Calculated properties

Formula	Case	Theory	Remark	Result
hydroxylated m-HfO$_{2}$(001) (7.6 μ-OH per nm²)	band of the symmetric Mo-O stretch of O bonded to two Hf and Mo (one mode per cell) at the reacting site after the step O-H* + O-MoO2Cl* → (O)2MoO2* + HCl (earlier: MoO2Cl2 binds at O-H and loses Cl as HCl), A$_{cell}$ = 1.1 nm²	GGA-PBEsol	not checked against measurements; the product may have lower forms	IR intensity per cell with the field normal to the surface 28 km/mol
Q³ α-cristobalite SiO$_{2}$(101) surface (4.9 SiOH nm⁻²)	band of the C-C stretch of CH bonded to two C and Hf (mixed with the bend of CH bonded to two C and Hf; the 2nd highest in wavenumber of 3 such; 6 modes per cell) at the reacting site after the step O-H* + Hf(MeCp)2Me(OMe) → O-Hf(MeCp)2Me* + MeOH, A$_{cell}$ = 1.6 nm²	GGA-PBEsol	not checked against measurements; the product may have lower forms; rough, from few k-points	in-plane IR intensity per cell (x + y) 16 km/mol
β-Si$_{3}$N$_{4}$(0001) with NH$_{2}$ and NH coverages of 6.0 and 6.0 nm⁻²	band of the antisymmetric B-H stretch of BH2 bonded to B and N (2 modes per cell) at the reacting site after the step N-H* + B2H6 → N-B2H5* + H2, A$_{cell}$ = 1.5 nm²	GGA-PBEsol	not checked against measurements; the product may have lower forms; rough, from few k-points	in-plane IR intensity per cell (x + y) 330 km/mol
uncovered (111) face of iridium	band of the Ir-F stretch of F bonded to Ir (one mode per cell) at the reacting site after the step MoF6 → MoF5* + F*, A$_{cell}$ = 1.0 nm²	GGA-PBEsol	not checked against measurements; the product may have lower forms	IR intensity per cell with the field normal to the surface 7.4 km/mol
diamond(111) with 1 ML of H (one on each surface C atom)	band of the antisymmetric Si-C stretch of CH3 bonded to Si (2 modes per cell) at the reacting site after the step C-H* + SiMe3(NMe2) → C-SiMe3* + HNMe2, A$_{cell}$ = 0.9 nm²	rev-vdW-DF2	not checked against measurements; the product may have lower forms	IR intensity per cell with the field normal to the surface 0.0 km/mol
GaN(10-10), clean surface	band of the antisymmetric Ga-N stretch of N bonded to three Ga and Mo (the 3rd highest in wavenumber of 3 such; one mode per cell) at the reacting site after the step MoO2Cl2 → MoO2Cl* + Cl*, A$_{cell}$ = 1.0 nm²	r2SCAN+rVV10	not checked against measurements; the product may have lower forms	IR intensity per cell with the field normal to the surface 14 km/mol
AlN(0001) surface with 75% of the surface Al sites terminated by NH$_{2}$ and 25% by NH$_{3}$	band of the wag of NH2 bonded to Al (mixed with the torsion of NH2 bonded to Al; the 3rd highest in wavenumber of 4 such; 3 modes per cell), A$_{cell}$ = 1.0 nm²	GGA-PBEsol	not checked against measurements; the slab has an unscreened polarization field	IR intensity per cell with the field normal to the surface 2.8 km/mol
Si(110) surface with all other sites capped by H	band of the bend of SiH bonded to three Si (the higher in wavenumber of 2 such; 2 modes per cell) at the reacting site after the step Ge2H6(g) → GeH3* + GeH3* (at two bonded surface atoms (bare Ge and bare Ge)), A$_{cell}$ = 1.3 nm²	GGA-PBEsol	not checked against measurements; the product may have lower forms; rough, from few k-points	in-plane IR intensity per cell (x + y) 570 km/mol
bare m-ZrO$_{2}$(-111)	band of the Zr-O stretch of O bonded to Mo and Zr (mixed with the Mo-O stretch of O bonded to Mo and three Zr; Mo-Cl stretch of Cl bonded to Mo; one mode per cell) at the reacting site after the step MoO2Cl2 → MoO2Cl* + Cl*, A$_{cell}$ = 1.3 nm²	r2SCAN+rVV10	not checked against measurements; the product may have lower forms	IR intensity per cell with the field normal to the surface 29 km/mol
Ge(110), with one H on each top Ge atom	band of the bend of GeH bonded to three Ge (24 modes per cell), 1.4 nm² cell	r2SCAN+rVV10	not checked against measurements	IR intensity per cell with the field normal to the surface 14 km/mol
hydroxylated α-Al2O3(0001), with 15.3 bridging OH per nm²	band of the O-H stretch of hydrogen-bonded OH bonded to two Al (the lower in wavenumber of 2 such; one mode per cell) at the reacting site before the step O-H* + O-Hf(OH)3* → (O)2Hf(OH)2* + H2O (earlier: HfCl4 binds at O-H and loses Cl as HCl, then H2O replaces the grafted group's Cl with OH, releasing HCl (three times)), 1.4 nm² cell	r2SCAN+rVV10	not checked against measurements	IR intensity per cell with the field normal to the surface 120 km/mol
uncovered (111) face of aluminum	band of the symmetric C-H stretch of CH3 bonded to N (mixed with the antisymmetric C-H stretch of CH3 bonded to N; 8 modes per cell) at the reacting site after the step Hf(NMe2)4 → Hf(NMe2)3* + NMe2*, A$_{cell}$ = 1.1 nm²	rev-vdW-DF2	not checked against measurements; the product may have lower forms	IR intensity per cell with the field normal to the surface 140 km/mol